{"formula": "tetragonal HfPd3Zn2", "sg": "P4/mmm", "xc": "optB86b-vdW", "remark": "doubtful: it includes the strain energy of another functional's geometry", "formation enthalpy [eV per atom]": -0.60}
{"formula": "RbLiZrF6", "sg": "P312", "xc": "hybrid DFT (HSE06)", "single-crystal elastic constant C33 [GPa]": 33.08, "single-crystal elastic constant C44 [GPa]": 11.06, "VRH Poisson's ratio": 0.301, "vL (polycrystal) [km s⁻¹]": 3.518, "polycrystalline transverse sound velocity [km s⁻¹]": 1.878, "Debye temperature derived from elastic moduli [K]": 239.9}
{"formula": "YNi2Si2", "sg": "I4/mmm", "xc": "PET-OMAD-S (machine-learned potential)", "remark": "without LO-TO splitting", "top zone-centre optical mode [cm^-1]": 384}
{"formula": "orthorhombic V", "sg": "Fddd", "experimental value": "V (phase not stated): band gap 0 eV (metallic, no gap)", "xc": "hybrid DFT (HSE06)", "computed band gap Eg [eV]": 0.00}
{"formula": "tetragonal ordered Sr0.8Ba0.2S", "sg": "I4/mmm", "case": "lattice fixed to that of Sr4PbS5", "xc": "DFT (r2SCAN)", "remark": "without LO-TO splitting", "top zone-centre optical mode [cm^-1]": 278}
{"formula": "tetragonal TaCuZn2", "sg": "P4mm", "xc": "hybrid DFT (HSE06)", "remark": "without LO-TO splitting", "top zone-centre optical mode [cm^-1]": 209}
{"formula": "orthorhombic Ni3S", "sg": "Cmcm", "case": "lattice fixed to that of Pd3S", "xc": "hybrid DFT (HSE06)", "density of states within about 0.2 eV of the Fermi energy [states/eV per atom]": 0.376}
{"formula": "CaHgBr2", "sg": "R-3m", "xc": "DFT (LDA)", "hole effective mass (harmonic mean over directions) [m0]": 1.719, "arithmetic mean of the Voigt and Reuss shear moduli [GPa]": 7.91, "E_VRH [GPa]": 20.45, "single-crystal elastic constant C11 [GPa]": 32.08, "single-crystal elastic constant C12 [GPa]": 8.77}
{"formula": "hexagonal KO", "sg": "P-62m", "xc": "DFT (PBEsol)", "lowest optical phonon frequency at Γ (imaginary shown as negative) [cm^-1]": 104.0}
{"formula": "Ti2MoAu", "sg": "Fm-3m", "xc": "DFT (PBEsol)", "cell volume per atom [A^3/atom]": 15.7}
{"formula": "tetragonal Pt5GaP", "sg": "P4/mmm", "xc": "rMS-RPBEl", "cell volume per atom [A^3/atom]": 14.9}
{"formula": "orthorhombic In2AlBAs4", "sg": "Amm2", "xc": "mBEEF", "computed band gap Eg [eV]": 0.00}
{"formula": "cubic CuBC4N4", "sg": "P-43m", "case": "[001] axis strained uniaxially by -3%", "xc": "DFT (r2SCAN)", "cell volume per atom [A^3/atom]": 15.6}
{"formula": "trigonal SrInSnH", "sg": "P3m1", "xc": "PBE0+SOC", "highest zone-center phonon frequency of the computed cell [cm^-1]": 1149}
{"formula": "cubic LaScCu2", "sg": "Fm-3m", "xc": "PET-OMAD-S (machine-learned potential)", "cell volume per atom [A^3/atom]": 20.1}
{"formula": "monoclinic GaAlS3", "sg": "Cc", "xc": "r2SCAN+D3(BJ)-ATM", "cell volume per atom [A^3/atom]": 21.5}
{"formula": "tetragonal BeAg2GeS4", "sg": "I-4", "case": "shear strain of +3.38% between the [110] and [001] directions", "xc": "hybrid DFT (HSE06)", "computed band gap Eg [eV]": 2.69}
{"formula": "cubic RhPdZnGa", "sg": "F-43m", "xc": "r2SCAN+rVV10", "density of states within about 0.2 eV of the Fermi energy [states/eV per atom]": 0.432, "Fermi-surface average of vF [10⁵ m/s]": 5.399}
{"formula": "rhombohedral Ta2W3Nb2", "sg": "R-3m", "xc": "DFT (PBEsol)", "single-crystal elastic constant C33 [GPa]": 320.7, "single-crystal elastic constant C44 [GPa]": 78.03, "VRH Poisson's ratio": 0.372, "vL (polycrystal) [km s⁻¹]": 4.645, "polycrystalline transverse sound velocity [km s⁻¹]": 2.099, "Debye temperature derived from elastic moduli [K]": 276.3}
{"formula": "CaBi2ZrO6", "sg": "R-3", "xc": "DFT (r2SCAN)", "lowest optical phonon frequency at Γ (imaginary shown as negative) [cm^-1]": 72.44}
{"formula": "trigonal NaLiMgS2", "sg": "P3m1", "xc": "DFT (PBEsol)", "orientationally averaged electronic relative permittivity εr,∞": 4.061, "polarization-averaged long-wavelength refractive index": 2.015, "extraordinary minus ordinary refractive index": 0.007}
{"formula": "tetragonal Mg2NbPd3", "sg": "P4/mmm", "xc": "optB86b-vdW", "B0 [GPa]": 129}
{"formula": "triclinic Rb2LiInBr2Cl4", "sg": "P-1", "xc": "MACE-MPA-0 (machine-learned potential)", "lowest optical phonon frequency at Γ (imaginary shown as negative) [cm^-1]": 17.33}
{"formula": "orthorhombic TiTa2C2", "sg": "Immm", "xc": "hybrid DFT (HSE06)", "lowest optical phonon frequency at Γ (imaginary shown as negative) [cm^-1]": 154.1}
{"formula": "tetragonal Na2WOCl5", "sg": "I4mm", "xc": "v2-sregTM", "density of states within about 0.2 eV of the Fermi energy [states/eV per atom]": 0.404}
{"formula": "orthorhombic AgAlO2", "experimental value": "band gap 2.95 eV (orthorhombic β)", "xc": "hybrid DFT (HSE06)", "computed band gap Eg [eV]": 2.40}
{"formula": "rhombohedral PtNiSi4", "sg": "R-3m", "xc": "DFT (r2SCAN)", "D_calc [g/cc]": 6.952, "mean nearest-neighbor separation [Å]": 2.364, "lattice parameter a [Å]": 3.953, "c-axis lattice parameter [Å]": 19.39, "⟨d⟩ from the Pt site to its 8 NNs [Å]": 2.473}
{"formula": "tetragonal ordered InP0.25As0.5Sb0.25", "sg": "I-4", "xc": "DFT (r2SCAN)", "formation enthalpy [eV per atom]": -0.33}
{"formula": "monoclinic AgSr2LaSe4", "sg": "P2/m", "xc": "DFT (r2SCAN)", "hole effective mass (harmonic mean over directions) [m0]": 0.605}
{"formula": "Sr3Ga2O6", "sg": "I4/mmm", "xc": "DFT (PBEsol)", "lowest optical phonon frequency at Γ (imaginary shown as negative) [cm^-1]": 84.53, "orientationally averaged electronic relative permittivity εr,∞": 4.208, "polarization-averaged long-wavelength refractive index": 2.051, "extraordinary minus ordinary refractive index": -0.100}
{"formula": "orthorhombic ordered ScP0.25As0.75", "sg": "Cmmm", "case": "[010] axis strained uniaxially by +1.5%", "xc": "hybrid DFT (HSE06)", "computed band gap Eg [eV]": 0.00}
{"formula": "Mg4HfAg", "sg": "P4/mmm", "xc": "r2SCAN+rVV10", "remark": "doubtful: it relaxed to a cell whose proportions differ from the given one's by over 8%", "formation enthalpy [eV per atom]": -0.02}